First-principles data

- cubic AlN (Fm-3m, no. 225), ε_[111] = +1%, uniaxial: B3LYP calculated band gap 6.2 eV; vs measured: unstrained AlN (phase not stated): band gap = 6.28 eV (5 K, direct, optical absorption)